{"formula": "ScHf8TiN12", "sg": "P2/m", "xc": "r²SCAN", "heat of formation [eV atom⁻¹]": -1.91}
{"formula": "Ba7Ca8SnO16", "sg": "Pmc21", "xc": "r2SCAN0", "heat of formation [eV atom⁻¹]": -2.81}